Crystal, Space group, System, Theory, Remark, Result
Mo2W3Al, Cm, -, r²SCAN, -, aggregate shear-wave velocity V_S 3.029 km s⁻¹; elastic Debye temperature θ_D 402.5 K
Sn3GeSSe7, Cm, "Te substituting for Se (site 6 of 7), 1 in 21", mBEEF, doubtful: it includes the strain energy of another functional's geometry, substitution energy E_sub 0.44 eV
Y2PdAu3Al4, P-4m2, -, GGA-PBEsol, -, density of states N(E) averaged over approximately E_F ± 0.4 eV 0.485 states/eV per atom
K4InBr5, I4/m, -, vdW-DF2, -, m_e* 0.54 m₀
Co3Al, Fm-3m, "(110) surface, 4.0 Å film", WC, -, magnetic moment 1.03 μB per atom
GaB2P3, Imm2, -, r2SCAN+SOC, -, m_h* (harmonic average over directions) 0.273 m₀
ordered Rb0.5Na0.5PbAs (11-20), P3m1, 8.5 Å film, MS1, doubtful: it includes the strain energy of another functional's geometry, specific surface energy 0.35 J/m²
ScTa2Al4, I4/mmm, "point defect Cd_Sc, 1 in 4", r²SCAN, -, a-axis lattice constant 6.765 Å; cell parameter along the c axis 5.423 Å; average distance from the impurity site to the 4 nearest atoms 2.859 Å; change in average atomic volume 0.430 %
CoIrRu16, C2/m, -, PET-OMat-S (machine-learned potential), -, aggregate shear-wave velocity V_S 3.697 km s⁻¹; elastic Debye temperature θ_D 510.9 K
ordered Hf0.75Zr0.25O2, I-42m, "point defect Nb_Hf (site 2 of 2), 1 in 12", DD-RSH-CAM, "doubtful: differences from other cells or methods may come from unequal k-meshes, smearings or other settings", maximum local spin moment 0.585 μ_B
Mg3Sc2SiO8, Cm, -, MACE-MPA-0+D3(BJ) (machine-learned potential), -, G_H 71.93 GPa; aggregate Young's modulus Y (VRH) 187.5 GPa; polycrystalline Poisson's ratio ν (Hill average) 0.303; aggregate compressional wave velocity V_P 8.603 km s⁻¹; aggregate shear-wave velocity V_S 4.570 km s⁻¹; elastic Debye temperature θ_D 684.0 K
Au6AgSn, P-6m2, "neutral point defect Ag_Au (site 2 of 2), 24-atom cell, from the pure elements", PET-OMat-S (machine-learned potential), -, E_form -0.06 eV
YSc4In3N8, C2/m, "point defect C_N (next to 2 In, 2 Sc and 2 Y), 1 in 16", MS0, -, total spin magnetic moment of the cell 1 μ_B; maximum local spin moment 0.238 μ_B
Au5Ag3In6Sn2, Pmm2, "neutral point defect V_Sn (next to 1 Ag and 6 Au), 32-atom cell, from the pure elements", PET-OMAD-S (machine-learned potential), -, E_form 0.98 eV
Au4AgSn, -, "(010) film, about 13 Å thick (on the ordered crystal's own axes), with Pd for the outermost Au", GGA-PBEsol, -, density of states N(E) averaged over approximately E_F ± 0.2 eV 0.366 states/eV per atom
ZnBi2F8, C2/m, -, r2SCAN+D3(BJ), -, m_h* (harmonic average over directions) 1.425 m₀
Ru3NiAl4, Pmmm, "point defect Co_Ni, 1 in 4", HSE, -, density of states N(E) averaged over approximately E_F ± 0.4 eV 0.347 states/eV per atom
In5Ga3, Fmmm, -, DFT-LDA, doubtful: it includes the strain energy of another functional's geometry, mixing energy relative to In and Ga in the I4/mmm structure 35.96 meV/atom
HfTeHI, R3m, "neutral point defect I_Te, 28-atom cell, from the pure elements", r2SCAN+D3(BJ), -, E_form 0.74 eV
Sr2RhZn, R3m, "neutral point defect V_Sr (site 2 of 2), 28-atom cell, from the pure elements", HSE, doubtful: it includes the strain energy of another functional's geometry, E_form 1.99 eV
PtTeCl2, P-1, "sheet, 4 layers", r2SCAN+rVV10, -, cleavage energy E_cl 0.34 J/m²
wurtzite MgSe, P63mc, "Ir substituting for Mg, 6.25% Ir", DFT-LDA, -, total spin magnetic moment of the cell 3 μ_B; maximum local spin moment 1.782 μ_B
MgTi2C, R-3m, -, GGA-PBEsol, -, ΔH_f -0.53 eV/atom
Cu3Au-type Pd3Sn, -, "point defect Hf_Pd, 1 in 24", PET-OMAD-S (machine-learned potential), -, substitution energy E_sub -0.58 eV
Ti4Fe (100), I4/m, 7.1 Å film, HSE, -, computed E_gap 0.00 eV
CoI3, R-3, "sheet, 3 layers", HSE12s+SOC, -, computed E_gap 1.46 eV
brownmillerite-type C2A, -, "point defect As_O (site 1 of 3), 10% As", DD-RSH-CAM, -, computed E_LUMO − E_HOMO 2.822 eV; total spin magnetic moment of the cell 1 μ_B; maximum local spin moment 0.523 μ_B
Cs2PtSSe, Imm2, "neutral S-on-Se antisite, 35-atom cell, from the pure elements", MS-PBEl, doubtful: it includes the strain energy of another functional's geometry, E_form -0.02 eV
Nb3S5, P1, -, r²SCAN, -, a-axis lattice constant 5.836 Å; unit-cell parameter b 7.149 Å; cell parameter along the c axis 7.919 Å
ZrCu2Sn (10-10), P63/mmc, 11.1 Å film, r²SCAN, -, specific surface energy 1.86 J/m²
ScTi3, Pmmn, "neutral Ti vacancy (site 1 of 2), 32-atom cell", r2SCAN+D3(BJ)-ATM, -, density of states N(E) averaged over approximately E_F ± 0.4 eV 1.221 states/eV per atom
IrRh2CoAl4 (11-20), R-3m, 8.3 Å film, r2SCAN+rVV10, -, WF 5.10 eV